{"formula": "S4ScTa", "sg": "P2/m", "xc": "r2SCAN", "heat of formation [eV atom⁻¹]": -1.5}